Simulation summary

CsBaH3 [Pm-3m] by DFT (PBEsol) -> mean electron mass 0.48 m_e
ruthenium tetroxide (RuO4) [No. 15], ε_biax = -1% in the (100) plane by rev-vdW-DF2 -> mean electron mass 2.42 m_e
N12 P6 S1 Zn4 [No. 217], -1.5% strain applied along the [111] axis by r2SCAN meta-GGA -> mean electron mass 0.90 m_e
ordered GaP0.6As0.4 [No. 5], biaxially strained by -3% in the (010) plane, cell otherwise fixed by DFT (PBEsol) -> mean electron mass 0.30 m_e
Mg3La2LuN3O3 [C2/m] by HSE06 hybrid DFT -> mean electron mass 0.33 m_e
Cd2 Hg1 Sn1 Te4 [No. 1] by GLLB-SC -> mean electron mass 0.18 m_e
CdHfN2 [P3m1] by SCAN+rVV10 -> mean electron mass 0.23 m_e
Ca2 O8 Sc1 Y3 [No. 8] by DFT (PBEsol) -> mean electron mass 0.85 m_e
LuCuO3 [Pbcm] by DFT (PBEsol) -> mean electron mass 3.38 m_e
COS [R3m] by HSE06+D3 -> mean electron mass 1.48 m_e
KGaTe2 [Cccm] by r2SCAN meta-GGA -> mean electron mass 0.85 m_e
SnMg2F6 [P-62m] by DFT-LDA -> mean electron mass 0.60 m_e
Br1 P1 Pb1 Sr1 [No. 160], +1.5% strain applied along the [1-100] axis by r2SCAN+rVV10 -> mean electron mass 0.28 m_e
Cu2 Se3 Si1 [No. 9], ε_biax = +2.25% in the (010) plane by DFT (PBEsol) (remark: doubtful: the gap is so narrow that the bands may be inverted) -> mean electron mass 0.07 m_e
Ag1 Au1 H6 Rb2 [No. 139] by WC (remark: doubtful) -> mean electron mass 0.79 m_e
Cl1 H1 Li2 [No. 166], ε_biax = +2% in the (0001) plane by vdW-DF-cx -> mean electron mass 0.49 m_e
C8H12O4 [No. 2] by optB86b-vdW (remark: doubtful) -> mean electron mass 4.77 m_e
magnesium metasilicate (MgSiO3) [No. 14], biaxially strained by +3% in the (100) plane, cell otherwise fixed by DFT-LDA -> mean electron mass 0.43 m_e
CsPbCO3H [No. 187], P = 1.5 GPa by GLLB-SC (remark: doubtful) -> mean electron mass 0.25 m_e
C1 O1 Se1 [No. 160], biaxially strained by +4.5% in the (10-10) plane, cell otherwise fixed by DFT-LDA -> mean electron mass 1.26 m_e
Hf1 Mg1 O6 Sc2 [No. 146] by HSE06 hybrid DFT -> mean electron mass 1.91 m_e
Mg1 Mo5 Se8 [No. 216] by MVS (remark: doubtful: the gap is so narrow that the bands may be inverted) -> mean electron mass 0.57 m_e
Cs2 Hg1 Se2 [No. 12] by r2SCAN meta-GGA -> mean electron mass 0.41 m_e
A-type Y2O3 [P-3m1], -3.6% uniaxial strain along [1-100], other dimensions held by DFT (PBEsol) -> mean electron mass 0.78 m_e
Bi1 O3 Sc1 [No. 9], -0.75% strain applied along the [001] axis by DFT (PBEsol) -> mean electron mass 0.50 m_e
C7H3ClN2O2 [No. 2], P = 6 GPa by rVV10 (remark: doubtful) -> mean electron mass 4.32 m_e
Ag1 Cl6 Cs2 Rh1 [No. 225], lattice parameters set to Rb2AgRhCl6 values by r2SCAN meta-GGA -> mean electron mass 0.46 m_e
Be3 Pb3 S2 Se4 [No. 8] by TASK (remark: doubtful) -> mean electron mass 1.06 m_e
Ag2 K1 P1 Se4 [No. 23] by r2SCAN meta-GGA (remark: doubtful) -> mean electron mass 0.77 m_e
Cu1 Se3 Ti1 Tl1 [No. 11] by r2SCAN meta-GGA -> mean electron mass 1.15 m_e
Ge2 N2 O1 [No. 36] by DFT (PBEsol) -> mean electron mass 0.32 m_e
C2 N4 Sn1 [No. 224] by SCAN+rVV10 -> mean electron mass 1.13 m_e